{"formula": "Pd3Si", "sg": "Pm-3m", "xc": "r2SCAN", "bulk modulus B [GPa]": 195}
{"formula": "monoclinic Cu6Mn9O20", "sg": "Cm, #8", "xc": "r2SCAN+U+rVV10", "theoretical density [g/cm3]": 5.50, "signed distance to the hull of all other phases (positive above) [meV atom⁻¹]": 24, "DOS(EF) [per eV per atom]": 0.07}